clean TiN (100) facet, reaction [C6H5N]H* + MoO2(acac)2 → [C6H5N]MoO2(acac)* + Hacac (MoO2(acac)2 = bis(acetylacetonato)dioxomolybdenum) at a full inhibitor layer of aniline (bound by aniline → C6H6N* + ½ H2; 4.5 per nm²), less one molecule per cell,, 1.78 nm² periodic slab, gas held at 10 Pa / transition-state theory on optB88-vdW//r2SCAN+rVV10 (remark: not checked against measurements; from a constrained structure, not a true saddle; its electronic state is in doubt; the top may be a constrained point on the way into the layer; with estimated vibrations) / activation energy for reaction out of the adsorbed state from the Arrhenius equation at 250 °C 0.61 eV / common logarithm of the forward reaction rate coefficient (per second, from the adsorbed state) at 250 °C 6.2 / log10(k_rev/s⁻¹) at 250 °C 11.0 / decadic logarithm of the reaction probability per incident molecule at 250 °C -2.6
hydroxylated monoclinic HfO2(-111), with 2.3 terminal OH and 2.3 bridging OH per nm², reaction [C6H6N]* + HfCl4 → Cl* + [C6H6N]HfCl3 at a full inhibitor layer of aniline (bound by aniline + OH* → C6H6N* + H2O; 4.6 per nm²), 1.31 nm² cell, gas at 10 Pa / transition-state theory on r2SCAN+rVV10 (remark: not checked against measurements; a higher saddle may lie on the way; an unconfirmed saddle; with estimated vibrations) / activation energy for reaction out of the adsorbed state from the Arrhenius equation at 250 °C 2.72 eV / log10(ν / s⁻¹) of the reaction out of the adsorbed state at 250 °C 11.2 / common logarithm of the forward reaction rate coefficient (per second, from the adsorbed state) at 250 °C -15.1 / log10(k_rev/s⁻¹) at 250 °C -12.9 / decadic logarithm of the reaction probability per incident molecule at 250 °C -29.0